DFT results

Ca₂HfZrGe₂O₁₀ (space group P1̄) by SevenNet-0 (machine-learned potential) (remark: doubtful: the cell and its end members may not have kept one structure) → energy of mixing from CaHfGeO5 and CaZrGeO5 in the C2/c structure -0.859 meV/atom